Calculated properties

Within HSE06, N_S-F_S in molybdenite (molybdenum disulfide) in #194 (2H polytype, at the measured lattice, charge -1, Cs symmetry) is found to have a mean separation of the defect's nitrogen atom from 3 neighbouring molybdenum atoms of 1.968 Å and a mean separation of the defect's fluorine atom from 2 neighbouring molybdenum atoms of 2.177 Å.